Computed values

Q: What does DFT (r2SCAN) give for AcPtSb (actinium platinum antimonide) (space group F-43m, cubic)?
A: The energy of formation is -1.17 eV/atom.

Task: estimate the r2SCAN+rVV10 result for I4 Pd1 Si1 (space group I-4, tetragonal).
Answer: energy of formation -0.12 eV/atom

Task: estimate the DFT (r2SCAN) result for HfCoGa5 (space group P4/mmm).
Answer: energy of formation -0.34 eV/atom

Task: estimate the DFT (r2SCAN) result for B1 Ga1 O4 Sr1 (space group Pccn, orthorhombic).
Answer: energy of formation -2.70 eV/atom

Q: What does DFT (r2SCAN) give for NdRhIn₅ intermetallic (space group P4/mmm, tetragonal)?
A: The energy of formation is -0.58 eV/atom.

Q: What does DFT (r2SCAN) give for InO(OH) (space group Pmn21)?
A: The energy of formation is -1.57 eV/atom.

Task: estimate the r2SCAN+rVV10 result for MgSnI₄ (magnesium tin iodide) (space group P-31m, trigonal).
Answer: energy of formation -0.86 eV/atom

Q: What does r2SCAN+rVV10 give for Ta₂NbBi intermetallic (space group P4/mmm, tetragonal)?
A: The energy of formation is 0.01 eV/atom.

Task: estimate the DFT (r2SCAN) result for LiNb₂Se₄ (lithium niobium selenide) (space group Pnnm, orthorhombic).
Answer: energy of formation -1.16 eV/atom

Q: What does r2SCAN+rVV10 give for cubic perovskite KPaO₃?
A: The energy of formation is -3.39 eV/atom.

Q: What does DFT (r2SCAN) give for CsAu₃Sn₄ intermetallic (space group P-3m1, trigonal)?
A: The energy of formation is -0.18 eV/atom.

Task: estimate the DFT (r2SCAN) result for Ba1 Co2 Ge1 Si1 (space group I4mm, tetragonal).
Answer: energy of formation -0.36 eV/atom

Q: What does DFT (r2SCAN) give for ZrP₂ (zirconium phosphide) (space group Pnma, orthorhombic)?
A: The energy of formation is -1.08 eV/atom.

Task: estimate the DFT (PBE) result for HgIn (space group R-3m).
Answer: energy of formation -0.01 eV/atom

Task: estimate the r2SCAN+rVV10 result for Al1 C1 N1 Th1 (space group P6₃mc, hexagonal).
Answer: energy of formation -0.94 eV/atom

Q: What does DFT (r2SCAN) give for Ca3Cu7Al2 (space group R-3m)?
A: The energy of formation is -0.19 eV/atom.